DFT-LDA predicts that the (001) facet of RbF in No. 225 (13.7 Å thick) has a calculated smallest direct gap of 5.271 eV. In the lab, bulk RbF (rock salt, Fm-3m) shows a band gap of 10.3 eV (mostly low-temperature values).